Computed values

* a-Si₀.₃₈B₀.₃₂Al₀.₃O₁.₆₉: r²SCAN with HSE06's shift (remark: a learned potential made the glass) calculated Tauc gap 6.814 eV, refractive index at 633 nm 1.527
* amorphous Ti68La32 oxide: r²SCAN with HSE06's shift (remark: a learned potential made the glass) calculated Tauc gap 4.238 eV, refractive index at 633 nm 2.270